interstitial O near the a-ZrO2/a-Al2O3 interface, 3.2 Å inside a-ZrO2 from interface 2, coordinated by 2 O (q = +2) or 3 Zr (q = -2) / HSE06 hybrid DFT (remark: one site in one model; this method missed its lab check; includes rebonding) / vertical transition level relative to the a-ZrO2 valence band maximum, q = +1 → 0 3.32 eV / lattice relaxation energy following the vertical +1 → 0 transition 2.08 eV / mass-weighted displacement ΔQ between charge states +1 and 0 22.6 amu^½ Å
amorphous In-Ga-Zn oxide (In:Ga:Zn = 1:3:6), Zn atom (bonded to 4 O; 3.33 Å from the defect) at an O vacancy holding two H (charge 0; as two H on metals; the missing O was bonded to 1 Ga and 3 Zn; nearest metals Ga at 1.6 Å, Zn at 2.1 Å, Zn at 2.2 Å, Zn at 2.7 Å and Zn at 3.4 Å) / r2SCAN meta-GGA (remark: such values missed their lab check; a learned potential made the glass) / ⁶⁷Zn NMR quadrupolar coupling parameter C_Q -18.7 MHz / quadrupolar asymmetry parameter ηQ 0.65
ordered Hf0.5Zr0.5O2 (Cmmm, orthorhombic), P_O defect, 4g site coordinated to 1 Hf and 2 Zr atoms, average bond length 2.10 Å, assuming pure elemental reservoirs / HSE06 hybrid DFT (remark: an unsure finite-size correction; not checked against measurements) / energy of formation for net charge +7 with the electron chemical potential at the VBM -12.54 eV
α-cristobalite SiO2(101) with 4.9 single silanols per nm², band of the antisymmetric C-H stretch of CH3 bonded to Si (6 modes per cell) at the reacting site before the step O-SiMe3* + MgCp2 → O-Mg(C5H5)* + Si(C5H5)Me3 (earlier: SiMe3(NMe2) binds at O-H and loses NMe2 as HNMe2), 1.6 nm² cell / DFT (PBEsol) / bond length averaged over the stretching bonds 1.104 Å
Si3Ge (P-4m2) with Ti on 6.25% of the Ge sites (7.5×10²⁰ cm⁻³), ordered alloy, periodic array of neutral dopants, at the undoped r2SCAN lattice, no spin-orbit coupling / LAK on r2SCAN geometries (remark: not checked against measurements) / average energy of the resonant Ti d level in the conduction band (VBM = 0) 1.47 eV / E_bottom(Ti d level in CB) − EV 0.89 eV / high-energy edge of the titanium d level in the conduction band, measured from the top of the valence band 2.63 eV / Ti d-level filling in the conduction band 0.0 % / weight on the Ti site of the Ti d level in the CB 57 %
m-HfO2, W_i defect, spin magnetic moments of 0 and 1 μB in charge states +4 and +3, respectively / HISS (remark: the spin is unsure; a lower electronic state was found; an unsure charge correction; the host also self-traps holes; such barriers missed their lab check, and real ones can be far lower) / classical activation energy for hole capture at charge +3, from the CC diagram 0.88 eV / nonradiative hole capture barrier in the Marcus approximation, charge state +3 before capture 0.82 eV
freestanding ZrO2 membrane with (100) faces and 6 cation layers, derived from the centrosymmetric Pbcn polymorph, bare slab, Miller indices for a 5.0 × 5.6 × 5.2 Å cell / r2SCAN+rVV10 (remark: not checked against measurements; the Pbcn crystal isn't quite a minimum; it may have no barrier to the lower form; only metastable) / magnitude of the vacuum-level offset between the two faces 0.00 eV
Ru(0001), with a quarter layer of O in hcp hollows (2×2), C atom (in C6H6, which has no bond to the surface; bonded to H and 2 C; one of 6 alike) of reacted (benzene)(1,3-cyclohexadiene)ruthenium (split into C6H8Ru (on O and Ru) and C6H6 (with no bond to the surface)), coverage 0.99 per nm² / r2SCAN ΔSCF on r2SCAN+rVV10 geometries (remark: its lab check passed, but had no case like this; other products may be lower; a charge-transfer final state, so the main line may lie higher) / C 1s core-level binding energy relative to EF (calibrated against one experimental peak) 284.25 eV
N diffusion toward the bulk at the Mo(100) surface, 1.3 N atoms/nm², from the lowest-energy site within 2.15 Å below the surface to the lowest-energy site at a depth of 2.15–4.3 Å / r2SCAN+rVV10 on rescaled rev-vdW-DF2 geometries (remark: the same calculation in rev-vdW-DF2 missed its lab check; run without spin, though it may be magnetic) / overall ΔE‡ (no ZPE correction) 1.56 eV
MoP (P-6m2, hexagonal), freestanding 1.13-nm-thick (11-20)-oriented thin film, 7 atomic planes, ordered array of 5.6 Cl adatoms per nm² on the upper surface / RPBE on rescaled r2SCAN geometries (remark: functionals differ widely on its moments) / density of states at the Fermi energy per conductor atom 0.729 states/(eV atom)
2H-AlN, Co_Al defect, charge +1, spin 5/2, about C3v symmetry, nucleus: Al with 4 N at 1.88 to 1.92 Å, 3.13 Å from the atom with the most spin, mean of 6 alike / DD-PBE0 on HSE06 geometries (remark: the isotropic part lacks core polarization) / isotropic ²⁷Al HFCC 1.19 MHz / b(²⁷Al) = (A∥ − A_iso)/2 0.82 MHz
Si self-diffusion in bulk diamond-cubic Si, net charge 0 e / r2SCAN meta-GGA (remark: not checked against measurements; not relaxed in its magnetic state) / Evf of Si 4.06 eV